Calculated properties

| compound | system | method | remark | infrared intensity (per cell, field normal to the surface) [km/mol] |
|---|---|---|---|---|
| low-cristobalite SiO2(101) (single-silanol coverage: 4.9 nm⁻²) | band of the O-H stretch of OH bonded to Si (one mode per cell) at the reacting site before the step O-SiMe3* + Al2Me6 → O-Al2Me5* + SiMe4 (earlier: SiMe3(NMe2) binds at O-H and loses NMe2 as HNMe2), A_cell = 1.6 nm² | rev-vdW-DF2 | not checked against measurements | 3.2 |